Compound	Case	Theory	Remark	Initial-state Zn 1s binding-energy shift (relative to its element's mean in the defect-free film) [eV]	Initial-state Zn 1s binding-energy shift (relative to the same atom without the defect) [eV]
amorphous InGaZnO4 (cooled at 3 K/ps)	Zn atom (bonded to 4 O; 3.64 Å from the defect) at an O vacancy (charge 0; the missing O was bonded to 1 In, 1 Ga and 1 Zn; nearest metals In at 1.7 Å, Zn at 2.0 Å, Ga at 2.1 Å, Zn at 2.8 Å and Ga at 3.1 Å)	r2SCAN	not checked against measurements; a learned potential made the glass; it may ionize in a larger cell; with the core hole its sign may differ	0.25	0.09